Computed values

Task: estimate the transition-state theory on r²SCAN+rVV10 result for the reaction Ru(EtCp)2 → C14H17Ru* + H* (by C-H scission; Ru(EtCp)2 = bis(ethylcyclopentadienyl)ruthenium) at a full inhibitor layer of methanethiol (bound by MeSH → CH3S* + ½ H2; 6.3 per nm²) on clean Ru(0001) surface (1.57 nm² slab cell, gas phase at 10 Pa) (remark: not checked against measurements; a spectator ligand has slipped on or left its metal; assumes that the H is carried off; the inhibitors move aside, over an unknown barrier; with estimated vibrations).
Answer: log10 of the net rate per site in s⁻¹, ignoring competing reactions (150 °C) -30.8, log10 of the net rate per site in s⁻¹, ignoring competing reactions (250 °C) -25.2 and log10 of the net rate per site in s⁻¹, ignoring competing reactions (350 °C) -21.4

Q: What does r²SCAN+rVV10 give for one H2 molecule in glassy TiSi2O6 (bottleneck in one glass cell, saddle-point geometry, ring composition 3 Ti + 4 Si + 7 O, center-to-nearest-atom distance 2.22 Å in the unperturbed host, shortest contact r(H···O) = 2.05 Å) (remark: a learned potential made the glass)?
A: The harmonic wavenumber of the guest with the glass held still (highest mode) is 4400 cm-1, the harmonic wavenumber of the guest with the glass held still (2nd highest mode) is 740 cm-1, the harmonic wavenumber of the guest with the glass held still (3rd highest mode) is 640 cm-1, the harmonic wavenumber of the guest with the glass held still (4th highest mode) is 550 cm-1 and the harmonic wavenumber of the guest with the glass held still (5th highest mode) is 290 cm-1.

Q: What does rev-vdW-DF2 on r²SCAN+rVV10 geometries give for the reaction Si-CH3 + H2 → Si-H + CH4 of one molecule with one Si-CH3 bond in porous organosilicate glass (SiCOH) with a CH3:Si ratio of 2:3 (Si27C18O45H54 model) (lowest located in a site search for this bond type) (remark: the same calculation in r2SCAN+rVV10 missed its lab check on reaction energies; the glass is a bond-switching model)?
A: The reaction energy (from the free gas and the empty glass, with the by-product removed to the gas, negative if favourable) is -0.11 eV.

Task: estimate the transition-state theory on rev-vdW-DF2//r²SCAN+rVV10 result for the reaction HfI4 → HfI3* + I* at a full inhibitor layer of acetic acid (bound by AcOH → C2H3O2* + ½ H2; 7.4 per nm²), less one molecule per cell, on clean W(110) surface (1.48 nm² slab cell, gas phase at 10 Pa) (remark: not checked against measurements; the inhibitors move aside, over an unknown barrier; with estimated vibrations).
Answer: Arrhenius activation energy of the reaction from the adsorbed state (250 °C) 1.67 eV, log10 of the rate constant of the reaction from the adsorbed state in s⁻¹ (250 °C) -4.0, log10 of the reverse rate constant in s⁻¹ (250 °C) 11.7 and log10 of the forward rate per site in s⁻¹, ignoring the reverse reaction (250 °C) -14.4

Task: estimate the r²SCAN on HSE06 geometries result for the V_N-V_Si complex in orthorhombic disilicon dinitride oxide [Cmc2_1] (charge 0, spin 1/2, about C1 symmetry, nucleus: N with 2 Si at 1.71 to 1.72 Å, with the most spin) (remark: in a test radical the isotropic part was over 25% off the all-electron value).
Answer: isotropic ¹⁴N hyperfine coupling a 49.2 MHz and axial ¹⁴N hyperfine coupling b (A∥ = a + 2b) 38.9 MHz

Q: What does r2SCAN give for a Zn atom (bonded to 3 O; to 4 O without the defect; 2.27 Å from the defect) at an O vacancy (charge 0; the missing O was bonded to 3 In and 1 Zn; nearest metals In at 1.7 Å, In at 2.1 Å, Zn at 2.3 Å, In at 2.4 Å and Zn at 3.3 Å) in amorphous oxide with a metal composition of In:Ga:Zn = 4:1:1 (remark: not checked against measurements; a learned potential made the glass; it may ionize in a larger cell; with the core hole its sign may differ)?
A: The initial-state Zn 1s binding-energy shift (relative to its element's mean in the defect-free film) is 0.40 eV and the initial-state Zn 1s binding-energy shift (relative to the same atom without the defect) is 0.79 eV.

Task: estimate the RPBE//rev-vdW-DF2 result for the reaction TiCp(NH)* + H* → Ti(NH)* + CpH* on N/Ti-terminated TiN(100) (remark: only an estimate, as no saddle converged).
Answer: activation barrier from the separately adsorbed reactants 2.45 eV

Q: What does ωB97X-D3(BJ) give for gaseous GaClI⁺ (singlet, cation of: chloroiodogallium)?
A: The Ga-Cl distance is 2.031 Å, the Ga-I distance is 2.335 Å and the Cl-Ga-I angle is 180 degrees.

Q: What does r²SCAN+rVV10 give for N on Sb's site in free-standing monolayer antimonene (buckled honeycomb)?
A: The most stable charge with Fermi level in mid gap is 0.00 e.

Task: estimate the scalar-relativistic Hartree-Fock result for an isolated neutral Zn–Pt atom pair (lowest-energy state found, zero impact parameter, as a function of c.m. collision energy) (remark: not checked against measurements).
Answer: distance of closest approach (at 300 eV) 0.889 Å, distance of closest approach (at 1000 eV) 0.663 Å and distance of closest approach (at 3000 eV) 0.4899 Å

Q: What does ωB97M-V//ωB97X-D3(BJ) give for the gas-phase dissociation ZrCl3(Me-amd)⁺ → ZrCl3 + Me-amd⁺ (rearranged) (Me-amd: N,N'-dimethylacetamidinato) (remark: not checked against measurements)?
A: The dissociation energy at 0 K is 4.67 eV.

Q: What does rev-vdW-DF2 give for an ordered monolayer of the phosphonic acid C12H27O3P (R-PO(OH)2 → RPO3* + H2, R = dodecyl) on bare Ta(110) surface (molecular coverage 5.21 nm⁻², 2 per periodic cell) (remark: this kind of calculation missed its lab check; such changes were mostly too negative)?
A: The change in work function on coating is -2.95 eV.

Task: estimate the transition-state theory on HSE06-D3(BJ)//r²SCAN+rVV10 result for the reaction RuCpEt(CO)2 → Ru(C5H5)(CO)2* + Et* (RuCpEt(CO)2 = dicarbonyl(cyclopentadienyl)(ethyl)ruthenium) on native oxide of tungsten, modeled as amorphous WO3 with 4.1 OH per nm² (1.46 nm² slab cell, gas phase at 10 Pa) (remark: r2SCAN+rVV10 missed its lab check on sticking probabilities; from a constrained structure, not a true saddle; one patch of a glass that a learned potential made; with estimated vibrations).
Answer: log10 of the rate constant of the reaction from the adsorbed state in s⁻¹ (250 °C) 4.0

Task: estimate the RPBE + transition-state theory with a kT/h prefactor result for an O vacancy near the interface of SiO2 on relaxed Si0.25Ge0.75(001) (0.1 Å into the Si0.25Ge0.75 from interface 1, total charge 0, reaction: Si-Si + H2 → Si-H + H-Si) (remark: one path at one site in one model; not checked against measurements).
Answer: log10 of the zero-point-corrected reverse rate per second (at 125 °C) -5.1 and log10 of the zero-point-corrected reverse rate per second (at 400 °C) 2.5

Task: estimate the HSE06 result for the Fe_Al defect in aluminum arsenide (remark: this method missed its lab check on levels).
Answer: emission width at 300 K (electron capture at charge 0) 0.21 eV

Task: estimate the HSE06 on r²SCAN geometries result for an O atom (bonded to 1 In and 3 Zn; 3.43 Å from the defect) at an O vacancy (charge 0; the missing O was bonded to 3 In and 1 Zn; nearest metals Zn at 1.6 Å, In at 1.6 Å, In at 2.3 Å, In at 2.5 Å and Ga at 3.6 Å) in non-crystalline InGaZnO4 (remark: such values missed their lab check; a learned potential made the glass).
Answer: quadrupole coupling C_Q of ¹⁷O 3.54 MHz

Task: estimate the r2SCAN result for molybdenum divacancy in cubic molybdenum [Im-3m] (remark: this method missed its lab check on diffusion in compounds, but not in pure metals).
Answer: formation energy 6.07 eV

Task: estimate the ωB97M-V//ωB97X-D3(BJ) result for gaseous BCpCl2 (name: dichloro(cyclopentadienyl)borane).
Answer: C 2p share of the extra electron's orbital in the relaxed anion 75 %, B 2p share of the extra electron's orbital in the relaxed anion 10 %, H 1s share of the extra electron's orbital in the relaxed anion 5 %, share of the extra electron's orbital in the relaxed anion that lies outside the free atoms' occupied shells 5 % and root-mean-square radius of the extra electron's orbital in the relaxed anion 2.0 Å

Q: What does ωB97M-V//ωB97X-D3(BJ) give for the gas-phase dissociation AlMe2I⁺ → AlMe2⁺ + I (remark: not checked against measurements)?
A: The dissociation energy at 0 K is 0.78 eV.

Q: What does HSE06 ΔSCF give for an O atom (bonded to 1 Al at 1.82 Å and 2 Zr at 2.05 to 2.18 Å; 1.7 Å from the defect's centre; 1.3 Å into the amorphous ZrO2 from the interface) at an O vacancy (charge +1; spin moment 1 μB; 1.7 Å into the amorphous ZrO2 from the interface) in a stack of amorphous ZrO2 on an amorphous Al2O3 substrate (remark: atoms' shifts narrowly missed their lab check; one small model of the interface; the mean of any spin-split line; includes a wider rearrangement of the stack; the carrier is trapped on other atoms nearby)?
A: The core-level O 1s binding-energy shift (relative to the same atom without the defect) is -0.26 eV.

Task: estimate the ωB97X-D3(BJ) result for gaseous MoCl(NMe2) (name: chloro(dimethylamido)molybdenum).
Answer: Mo-Cl distance 2.314 Å, Mo-N distance 1.925 Å and Cl-Mo-N angle 139 degrees

Task: estimate the r²SCAN+rVV10 result for orthorhombic antipolar HfO2 (space group No. 61, Pbca) containing silicon on 6.25% of its cation sites (ε_xx = ε_yy = -2% referred to the polar phase's (001) plane, this phase's own lowest-energy orientation, one SQS realization, Hf30Si2O64).
Answer: volume per cation site 32.07 Å³ and mean in-plane stress (positive if tensile) -4.7 GPa

Task: estimate the CCSD(T)//ωB97X-D3(BJ) result for the gas-phase silylation reaction BCl3 + SiH4 → BCl2SiH3 + HCl (remark: not checked against measurements).
Answer: reaction enthalpy at 298 K 89.2 kJ/mol

Task: estimate the r²SCAN-D4//ωB97X-D3(BJ) result for the gas-phase dissociative electron attachment e⁻ + InF3(SMe2) → InF2(SMe2)⁻ + F (remark: not checked against measurements).
Answer: thermochemical threshold energy at 0 K 2.17 eV

Q: What does PBEsol give for anatase TiO2 with 1 C for Ti in 8 formula units (stress-free, space group P1, the ideal anatase cell's axes a ≤ b) (remark: not checked against measurements)?
A: The lattice constant a is 3.760 Å, the lattice constant b is 3.824 Å, the lattice constant c is 9.529 Å, the volume per formula unit is 34.24 Å³ and the largest deviation of a cell angle from 90° is 1.6 degrees.

Q: What does PBEsol give for a single Nb adatom on monolayer h-BN (unreacted with the surface) (remark: the same calculation in r2SCAN+rVV10 missed its lab check; the program warned about an electronic state)?
A: The binding energy against the free atom (positive if bound) is 1.12 eV.

Q: What does r²SCAN+rVV10 give for wurtzite AlN co-doped with Ca (33.3% of cation sites) and Ta (16.7% of cation sites) (σ = 0, monodomain, single SQS configuration, Al24Ca16Ta8N48) (remark: this method missed its lab check; functionals disagree widely)?
A: The piezoelectric constant d33,f of a clamped film (along c) is 15.38 pm/V.

Q: What does r²SCAN+rVV10 give for one Cr atom on free-standing monolayer h-BN with a four-atom hole (one N and its three neighbours) whose 6 rim atoms are replaced by O (at the transition state for passing through)?
A: The deformation energy of the sheet is 0.09 eV.

Task: estimate the RPBE ΔSCF on r²SCAN+rVV10 geometries result for a Si atom (in SiH3; bonded to 3 H, and to 3 Cu of the surface; one of 2 alike) of reacted Si2H6 (split into 2 × SiH3 (on Cu)) on clean Cu(111) surface (surface coverage 1.14 nm⁻²) (remark: its lab check passed, but had no case like this; other products may be lower).
Answer: core-level Si 2p3/2 binding energy (from the Fermi level, calibrated to one measured line) 99.65 eV

Q: What does CCSD(T)//ωB97X-D3(BJ) give for the dipolar dissociation (DD) channel e⁻ + AlHI2 → I⁻ + [AlHI]⁺ + e⁻ (gas phase) (remark: not checked against measurements)?
A: The thermochemical threshold energy at 0 K is 7.61 eV.

Task: estimate the r2SCAN result for the Os_Zr defect in baddeleyite (zirconium dioxide) (N↑ − N↓ equivalent to 1 μB at q = -3 and 0 μB at q = -4, higher-lying local minimum at q = -3) (remark: one charge is never the lowest (negative U); such values missed their lab check).
Answer: relaxation energy (charge -3, from the geometry of charge -4) 0.81 eV, Huang Rhys factor (charge -3, from the geometry of charge -4) 18, effective phonon energy (charge -3, along the -3/-4 configuration coordinate) 36 meV, relaxation energy (charge -4, from the geometry of charge -3) 0.78 eV, Huang Rhys factor (charge -4, from the geometry of charge -3) 17 and effective phonon energy (charge -4, along the -3/-4 configuration coordinate) 37 meV

Task: estimate the r²SCAN+rVV10 result for tetragonal (P42/nmc) Hf0.5Zr0.5O2 with Sr on 6.25% of the cation sites and compensating vacancies on 3.12% of the O sites (clamped to the polar phase's (001) plane at -2% biaxial strain, in its own lowest orientation, one quasi-random Hf15Zr15Sr2O62 cell) (remark: the tetragonal cell is distorted, and is tetragonal only on average).
Answer: effective coordination number of O 3.4 and mean bond length of O 2.138 Å